{"compound": "Ge7S3SeTe3", "space_group": "P1", "system": "Sb_Ge defect (next to 1 S and 2 Se), 1-in-14 replacement", "method": "GGA-PBEsol", "cell length a [Å]": 3.934, "b [Å]": 4.265, "unit-cell edge length c [Å]": 19.66, "average distance from the dopant site to its 3 nearest neighbors [Å]": 2.820, "relative change in volume per atom [%]": 1.091}
{"compound": "Mg5Rh6V", "space_group": "Cmmm", "system": "(010)-oriented surface, 6.5 Å thick layer", "method": "r²SCAN", "surface energy γ [J/m^2]": 1.58}